Calculated properties

Within r2SCAN+rVV10, Ca₂Y₃Se₄I₂ (P3̄m1) is found to have a shear elastic modulus of 19 GPa and a modulus of elasticity of 48 GPa.